Computed values

A neutral Ni monovacancy (12-fold site) in MgNi₃ (space group P4̄m2) (calculated in a cell of 24 atoms) was studied in DFT-PBEsol, where its density of states within about 0.4 eV of the Fermi energy equals 1.237 states/eV per atom.
Co4ZnSi3 (space group R3) was studied in DFT-HSE06, where its density of states within about 0.4 eV of the Fermi energy equals 0.184 states/eV per atom, its spin polarization ratio near the Fermi energy equals -28.91 % and its largest local spin magnetic moment μ_spin equals 0.871 μB.
Ga substituting for Ge in Mg2Rh5B2Ge (space group P4/mbm) (1 in 4) was studied in DFT-HSE06, where its density of states within about 0.4 eV of the Fermi energy equals 0.160 states/eV per atom.
In substituting for W (6-fold site) in W5Si3 (space group C2/c) (1 in 20) was studied in HISS, where its density of states within about 0.4 eV of the Fermi energy equals 0.409 states/eV per atom.
Ru₅CuAl₆ (space group C2/m) was studied in DFT-PBEsol, where its density of states within about 0.4 eV of the Fermi energy equals 0.559 states/eV per atom.
Within DFT-PBEsol, a Sb-for-Nb substitution (5-fold site) in Ba₂Nb₅O₉ (space group P4/mmm) (1/10 substitution) is found to have a density of states within about 0.4 eV of the Fermi energy of 0.229 states/eV per atom.
Pd₆Cu₂B (space group Fm3̄m) was studied in DFT-r2SCAN (remark: doubtful), where its density of states within about 0.4 eV of the Fermi energy equals 0.531 states/eV per atom.
Gd₄RhIn (space group F4̄3m) was studied in DFT-PBEsol, where its density of states within about 0.4 eV of the Fermi energy equals 1.574 states/eV per atom, its spin polarization ratio near the Fermi energy equals -40.37 % and its largest local spin magnetic moment μ_spin equals 7.159 μB.
Within DFT-r2SCAN, a neutral Ta monovacancy (site 4 of 4) in Hf₃Ta₄NbC₈ (space group Cm) (calculated in a cell of 48 atoms) is found to have a density of states within about 0.4 eV of the Fermi energy of 0.250 states/eV per atom.
A neutral Nb monovacancy in Ti₃Nb₂ (space group I4/mmm) (calculated in a cell of 25 atoms) was studied in r2SCAN+SOC, where its density of states within about 0.4 eV of the Fermi energy equals 1.227 states/eV per atom.
Zr substituting for Ti in TiNb2 (space group I4/mmm) (1 in 9) was studied in DFT-r2SCAN, where its density of states within about 0.4 eV of the Fermi energy equals 1.496 states/eV per atom.
A neutral H interstitial in Sr3BiS4 (space group I4/mmm) (32-atom cell) was studied in WC, where its density of states within about 0.4 eV of the Fermi energy equals 0.133 states/eV per atom.
Within mTASK, IrB₃ (space group P6₃/mmc) is found to have a density of states within about 0.4 eV of the Fermi energy of 0.347 states/eV per atom.
Y₈As₃Te₄S (space group R3̄m) was studied in DFT-PBEsol, where its density of states within about 0.4 eV of the Fermi energy equals 0.368 states/eV per atom.
Within DFT-HSE06, SrAg3Ga2 (space group P-1) is found to have a density of states within about 0.4 eV of the Fermi energy of 0.375 states/eV per atom.
Within DFT-PBEsol, the neutral H interstitial in WSi₂C₃ (space group P3m1) (calculated in a cell of 24 atoms) is found to have a density of states within about 0.4 eV of the Fermi energy of 0.283 states/eV per atom.
An Al-for-Ge substitution (6-fold site) in HfGe₂ (space group C2/c) (1/20 substitution) was studied in DFT-PBEsol, where its density of states within about 0.4 eV of the Fermi energy equals 0.270 states/eV per atom.
Within optB88-vdW, Ti3In (space group P4/mmm) is found to have a density of states within about 0.4 eV of the Fermi energy of 1.485 states/eV per atom.
Within r2SCAN+D3(BJ), Ta₂CSb₂ (space group R3̄m) is found to have a density of states within about 0.4 eV of the Fermi energy of 0.429 states/eV per atom.
Within DFT-r2SCAN, a Sc-for-Ti substitution in Ti₂AlC MAX phase (space group P6₃/mmc) (1/16 substitution) is found to have a density of states within about 0.4 eV of the Fermi energy of 0.383 states/eV per atom.
Within DFT-r2SCAN, a neutral Bi monovacancy in Sr₄Bi₂Sb (space group I4̄2d) (calculated in a cell of 28 atoms) is found to have a density of states within about 0.4 eV of the Fermi energy of 0.441 states/eV per atom.
Within DFT-PBEsol, a Cd-for-Zn substitution in W₂Ir₃Zn (space group P4/mmm) (1/4 substitution) is found to have a density of states within about 0.4 eV of the Fermi energy of 0.492 states/eV per atom.
Within DFT-r2SCAN, a S-for-O substitution (site 8 of 9) in Ba₂Ru₇O₁₈ (space group P1̄) (1/18 substitution) (remark: doubtful) is found to have a density of states within about 0.4 eV of the Fermi energy of 0.358 states/eV per atom, a spin polarization ratio near the Fermi energy of -18.91 %, a M_tot per cell of 2.345 μB and a largest local spin magnetic moment μ_spin of 1.346 μB.
Within r2SCAN+rVV10, a neutral Ir-on-Y antisite defect (next to 2 Fe, 10 Ga, 3 Ir and 2 Y) in Y₂FeIrGa₄ (space group Amm2) (calculated in a cell of 32 atoms) (remark: not the ground state) is found to have a density of states within about 0.4 eV of the Fermi energy of 0.483 states/eV per atom, a spin polarization ratio near the Fermi energy of -16.10 %, a M_tot per cell of 9.568 μB and a largest local spin magnetic moment μ_spin of 2.661 μB.
Within PBEsol+SOC, U4SbPN4 (space group Cmmm) is found to have a density of states within about 0.4 eV of the Fermi energy of 1.451 states/eV per atom, a largest local spin magnetic moment μ_spin of 1.146 μB and a maximum on-site orbital magnetic moment (absolute value) of 1.287 μB.
Y₅AuSe₄ (space group I4/m) was studied in DFT-HSE06, where its density of states within about 0.4 eV of the Fermi energy equals 0.334 states/eV per atom.
RuAl₆ (space group Cmcm) was studied in HISS+SOC, where its density of states within about 0.4 eV of the Fermi energy equals 0.210 states/eV per atom.
Within DFT-PBEsol, Co substituting for Ni (6-fold site) in Ti4Ni7Ge6 (space group Im-3m) (1 in 14) is found to have a density of states within about 0.4 eV of the Fermi energy of 0.875 states/eV per atom.
A Zn-for-In substitution in antiperovskite Ni₃InN (1/8 substitution) was studied in HSE12, where its density of states within about 0.4 eV of the Fermi energy equals 0.207 states/eV per atom.
A Hf-for-Zr substitution in Zr₂Ti₂VN₅ (space group R3̄m) (1/8 substitution) was studied in DFT-PBEsol (remark: doubtful: the cells may differ in a second way, such as a distortion that only some of them made, so their differences needn't come from the stated change), where its density of states within about 0.4 eV of the Fermi energy equals 0.447 states/eV per atom.
A neutral Sc monovacancy in Sc₃GaO (space group P6₃/mmc) (calculated in a cell of 30 atoms) was studied in DFT-r2SCAN, where its density of states within about 0.4 eV of the Fermi energy equals 0.717 states/eV per atom.
A Ni-for-Si substitution (10-fold site) in RuIr₃Si₂ (space group Pmc2₁) (25% Ni doping) was studied in HISS, where its density of states within about 0.4 eV of the Fermi energy equals 0.439 states/eV per atom.